When Li2SrCaGa2N4 (P21/c) is calculated with an estimate of Ce³⁺'s light (r2SCAN+U ΔSCF and a learned potential's force constants), the estimated Ce³⁺ Stokes shift is 0.23 eV and the est. emission FWHM per band (Ce³⁺ doublet, 300 K) is 203 meV. When Hf2Ta2C3As (P63/mmc) is calculated with PBEsol, the total magnetic moment per atom is 0.00 Bohr magnetons per atom. When Zr2NiRuSi2 (Pmc21) is calculated with r2SCAN, the density ρ is 7.12 g/cc, the energy relative to competing phases is 45 meV/atom, the cohesive energy per atom is 6.20 eV/atom and the DOS(EF) is 0.70 per eV per atom. When ScPtGa (Pnma) is calculated with r2SCAN, the total magnetic moment per atom is 0.00 Bohr magnetons per atom. We ran r2SCAN on Zr11WC12 (C2/m) and found that its total magnetic moment per atom is 0.00 Bohr magnetons per atom. We ran r2SCAN on La2Hf2O7 pyrochlore (211) and found that its E_surf is 1.88 J/m^2. We ran r2SCAN on Na5CuP2 (P63/mmc) and found that its formation enthalpy is -0.46 eV/atom. We ran r2SCAN+rVV10, with faces that a learned potential relaxed and DFT didn't on ZnAs2O4 (Pnma) and found that its formation energy of a 5 nm nanoparticle from MLIP-relaxed slabs (no DFT relaxation) is -1.340 eV/atom. We ran r2SCAN+rVV10 on Ba2PtSi2O7 (P-421m) and found that its formation enthalpy is -2.69 eV/atom. We ran r2SCAN on Zn2P (10-11) (P-3m1) and found that its r²SCAN adsorption energy E_ads of molecularly adsorbed H2O is -0.52 eV. We ran r2SCAN+rVV10 on Na2C12(BH4) (P3m1) and found that its total magnetic moment per atom is 0.00 Bohr magnetons per atom. When MgAl2O4 (P4122) is calculated with HSE06, the calculated energy gap is 7.06 eV. We ran r2SCAN on V16N17 (P-6m2) and found that its density ρ is 6.25 g/cc, its energy relative to competing phases is 33 meV/atom, its cohesive energy per atom is 6.01 eV/atom and its DOS(EF) is 0.21 per eV per atom. We ran HSE06 on LuMgAlO4 (Pnma) and found that its static k value is 16.4. When the (22-1) surface of AgPbZn2(AsO4)3 (C2/c) is calculated with r2SCAN (remark: may be polar), the E_surf is 0.59 J/m^2. When Lu3ScO6 (C2/m) is calculated with r2SCAN, the total magnetic moment per atom is 0.00 Bohr magnetons per atom.